{"compound": "Ca2SnGe2", "space_group": "P4/mbm", "system": "(110) surface", "method": "r²SCAN", "WF [eV]": 3.59}
{"compound": "FeCo₆(110) surface", "space_group": "I4/mmm", "method": "r²SCAN", "WF [eV]": 4.89}
{"compound": "MnAl₂Si(111) surface", "space_group": "P4₂/mnm", "system": "no spin", "method": "r²SCAN", "WF [eV]": 4.40}
{"compound": "Sc2BiTe", "space_group": "Pbcm", "system": "(210) surface", "method": "r2SCAN+rVV10", "WF [eV]": 4.21}
{"compound": "ZrTiAs(101) surface", "space_group": "Pnma", "method": "r2SCAN+rVV10", "WF [eV]": 3.74}
{"compound": "LaMg₆Zn₂(112) surface", "space_group": "P4/mmm", "method": "r²SCAN", "WF [eV]": 3.72}
{"compound": "Mn₃As₂(100) surface", "space_group": "C2/m", "method": "r²SCAN", "WF [eV]": 4.42}
{"compound": "ScPd₆Sn(201) surface", "space_group": "P4/mmm", "method": "r²SCAN", "WF [eV]": 4.53}
{"compound": "Dy₂Rh₆B(311) surface", "space_group": "Fm3̄m", "method": "r²SCAN", "WF [eV]": 3.95}
{"compound": "Sc₆O(0001) surface", "space_group": "P3̄1m", "method": "PBEsol", "WF [eV]": 3.79}
{"compound": "ZrPd₃(211) surface", "space_group": "Pm3̄m", "method": "r²SCAN", "WF [eV]": 4.38}
{"compound": "Sc₂MgGa₂(100) surface", "space_group": "P4/mbm", "method": "r²SCAN", "WF [eV]": 3.87}